Hg2SSe (#166) by LDA → elastic constant C13 68.10 GPa, elastic constant C33 114.5 GPa, elastic constant C44 29.56 GPa, Poisson's ratio (Hill average) 0.356, longitudinal speed of sound in a polycrystal 3.427 km/s, transverse speed of sound in a polycrystal 1.618 km/s
Al2TeSe (#187) by LDA → elastic constant C13 11.59 GPa, elastic constant C33 37.40 GPa, elastic constant C44 8.84 GPa, Poisson's ratio (Hill average) 0.260